DFT results

## CuAu-ordered GaP0.5As0.5
DFT (PBE) results
density: 4.580 g/cm³
mean distance to the nearest neighbour: 2.421 Å
lattice constant a: 3.977 Å
lattice constant c: 5.624 Å
mean distance from the Ga site to its 4 nearest neighbours: 2.436 Å

## hexagonal PtNi4Ge (space group P-6m2, no. 187)
r2SCAN meta-GGA results
density: 11.53 g/cm³
mean distance to the nearest neighbour: 2.401 Å
lattice constant a: 4.087 Å
lattice constant c: 5.004 Å
mean distance from the Ni site to its first shell of neighbours: 2.606 Å